First-principles data

NaAc3CdO6 (space group R-3c) | HSE | calculated band gap: 4.23 eV
BaPtSi (space group P213, No. 198) | GGA-PBEsol | calculated band gap: 0.00 eV